r²SCAN+rVV10 predicts that KCu2TaS4 [P2] has a mean atomic volume of 24 A^3/atom.
r²SCAN+rVV10 gives InSbSe [P3m1] a largest principal effective mass of holes of 1.25 mₑ, an energy separation between the highest and second-highest valence bands at the VBM k-point of 0.54 eV, a minimum interband spacing to the next-higher band over near-edge electron states of 1.31 eV, a smallest separation ΔE_min to the next band for near-edge hole states of 0.44 eV, a mean effective mass m* of the heavier charge carrier of 0.14 mₑ and a contrast between the preferred directions of electrons and holes of 2.0.
r²SCAN+D4 gives NdOBr [P4/nmm] an ε_s of 12.
PBEsol predicts that VRh [Cmmm] has an electrical resistivity at 300 K of 23 μΩ cm.
HSE06 gives Ag5(PO4)Te [P4/nmm] a mean atomic volume of 17 A^3/atom.
r²SCAN+D4 predicts that WSCl4 [P-1] has a net magnetization of 0.0 μB/atom.
r2SCAN gives BaNb4O10 [Pmm2] an E_form of -2.9 eV per atom.
r2SCAN gives Ruddlesden–Popper Sr3Ti2O7 a net magnetization of 0.0 μB/atom.
PBEsol predicts that YZr3N4 [Pm-3m] has an electrical resistivity at 300 K of 13 μΩ cm.
r²SCAN+rVV10 predicts that TlInCl2 [Fm-3m] has a net magnetization of 0.0 μB/atom.
r²SCAN+rVV10, averaged at 300 K gives Rb2AgSbI6 [R-3] an average effective mass of holes of 0.39 mₑ.
r²SCAN+rVV10 predicts that CsScCl3 [P63/mmc] has a width of the spectral range with hyperbolic behavior of 1.40 eV.
r2SCAN predicts that Cs4ThO4 [P42/nmc] has a calculated density of 5.60 g/cm3, a formation energy with respect to competing phases of 75 meV per atom and an atomization energy per atom of 4.34 eV per atom.
r²SCAN+D4 predicts that CuScS2 [P3m1] has a m_e* of 0.84 mₑ.
PBEsol predicts that AcNiSi3 [I-4m2] has a net magnetization of 0.0 μB/atom.
r²SCAN+rVV10 gives ferroelectric NaNO2 a calculated density of 2.27 g/cm3, a formation energy with respect to competing phases of 31 meV per atom and an atomization energy per atom of 3.88 eV per atom. As measured, it has a density of 2.168 g/cm³ (body-centered orthorhombic).